DFT results

r2SCAN gives barium zirconium technetium oxide (Ba2ZrTcO6) (I4/mcm, No. 140) an E_form of -3.00 eV atom⁻¹.
HSE06 predicts that cesium silver chloride (Cs2AgCl4) (P4/mmm, No. 123) has an E_form of -1.43 eV atom⁻¹.
r2SCAN predicts that potassium niobium oxide (K4NbO4) (I-4, No. 82) has an E_form of -2.04 eV atom⁻¹.
r2SCAN+D4 gives C4O2S4 (P21/c, No. 14) an E_form of -0.17 eV atom⁻¹.